Simulation summary

Crystal & System & Theory & Longest Rh-C bond length within the adsorbate [Å] \\
\hline
Rh(acac)(cod) adsorbed on Rh(111) precovered with 3.8 NH per nm² & 1.57 nm² cell, acac: acetylacetonate, cod: 1,5-cyclooctadiene & rev-vdW-DF2 & 2.14 \\